First-principles data

According to PBEsol + defect scattering theory, S incorporated on the Si sublattice (SSi) in MoSi2 (space group I4/mmm) (remark: not checked against measurements; only the initial slope, as a whole at.% may add far less; may not be converged with the cell's size) has a direction-averaged residual resistivity per atomic percent in the dilute limit of 41.6 μΩ cm per at.%.